Task: estimate the DFT-PBEsol result for Re3N [Amm2] (at a (11-20) biaxial strain of +3%).
Answer: cell length a 7.321 angstrom, lattice parameter b 2.750 angstrom and unit-cell parameter c 5.008 angstrom

Q: What does DFT-PBEsol give for Pb_Al in TiNb4AlC2 [P-6m2] (on 1 of 4 sublattice sites) (remark: doubtful: the cells may differ in a second way, such as a distortion that only some of them made, so their differences needn't come from the stated change)?
A: The cell length a is 3.088 angstrom, the unit-cell parameter c is 14.29 angstrom and the ΔV_atom/V_atom is 1.522 %.

Task: estimate the DFT-r2SCAN result for C_N in lithium nitride hydride [I41/a] (on 1 of 10 sublattice sites).
Answer: cell length a 4.854 angstrom, unit-cell parameter c 9.879 angstrom, average distance from the dopant site to its 8 nearest neighbors 2.137 angstrom and ΔV_atom/V_atom 1.366 %

Q: What does PBE+D3(BJ) give for ScVS2Se2 [P3m1]?
A: The cell length a is 3.330 angstrom and the unit-cell parameter c is 12.48 angstrom.

Q: What does DFT-r2SCAN give for Zn3Al5 [P2/m]?
A: The cell length a is 4.770 angstrom, the lattice parameter b is 2.803 angstrom and the unit-cell parameter c is 9.238 angstrom.

Q: What does DFT-PBEsol give for Mg_Na in Na2Ti2Sb2O [I4/mmm] (x_Mg = 10%)?
A: The cell length a is 4.098 angstrom, the unit-cell parameter c is 16.56 angstrom and the ΔV_atom/V_atom is -0.604 %.

Task: estimate the DFT-r2SCAN result for HfTa2NbC4 [P-1].
Answer: cell length a 3.186 angstrom, lattice parameter b 5.520 angstrom, unit-cell parameter c 5.524 angstrom, mass per unit volume 12.35 g/cm³, mean NN distance 2.237 angstrom and average distance between Hf and its 6 nearest neighbours 2.281 angstrom

Task: estimate the DFT-PBE result for C substituting for N in Ca2NCl [P-3m1] (1 in 9).
Answer: cell length a 3.644 angstrom, unit-cell parameter c 6.875 angstrom, average distance from the dopant site to its 6 nearest neighbors 2.517 angstrom and ΔV_atom/V_atom 1.243 %

Q: What does DFT-PBEsol give for RuPdZnPb [P4mm]?
A: The cell length a is 3.226 angstrom and the unit-cell parameter c is 6.168 angstrom.

Q: What does DFT-PBEsol give for ordered W0.75Mo0.25Si2 [P2/m]?
A: The cell length a is 4.516 angstrom, the lattice parameter b is 4.526 angstrom and the unit-cell parameter c is 7.833 angstrom.

Q: What does DFT-r2SCAN give for Ge_In (site 1 of 3) in In3Al2As4Sb [P1] (on 1 of 9 sublattice sites)?
A: The cell length a is 4.249 angstrom, the lattice parameter b is 6.031 angstrom, the unit-cell parameter c is 11.26 angstrom, the average distance from the dopant site to its 4 nearest neighbors is 2.545 angstrom and the ΔV_atom/V_atom is -0.303 %.

Task: estimate the DFT-PBEsol result for Ge_Ga in CuAu-ordered GaP0.5As0.5 (x_Ge = 12.5%).
Answer: cell length a 3.949 angstrom, unit-cell parameter c 5.542 angstrom, average distance from the dopant site to its 4 nearest neighbors 2.452 angstrom and ΔV_atom/V_atom 1.250 %

Task: estimate the DFT-PBEsol result for CdHgSTe [P3m1] (ε_biaxial = +0.8%, strain plane (0001) in the ordered-cell basis).
Answer: cell length a 4.408 angstrom and unit-cell parameter c 7.132 angstrom

Q: What does DFT-PBEsol give for HgCd2S2Se [P3m1]?
A: The cell length a is 4.188 angstrom, the unit-cell parameter c is 10.28 angstrom, the mass per unit volume is 6.044 g/cm³, the mean NN distance is 2.551 angstrom and the closest atom–atom distance is 2.529 angstrom.

Task: estimate the DFT-PBE result for Zr_Sb in TaSbO5 [Pm] (on 1 of 4 sublattice sites).
Answer: cell length a 3.918 angstrom, lattice parameter b 3.900 angstrom, unit-cell parameter c 6.894 angstrom, average distance from the dopant site to its 6 nearest neighbors 2.092 angstrom and ΔV_atom/V_atom 2.058 %

Task: estimate the DFT-PBEsol result for Nb_Hf (next to 2 C and 4 N) in Hf3C2N [I4/mmm] (on 1 of 15 sublattice sites).
Answer: cell length a 3.231 angstrom, unit-cell parameter c 13.68 angstrom, average distance from the dopant site to its 6 nearest neighbors 2.284 angstrom and ΔV_atom/V_atom -0.596 %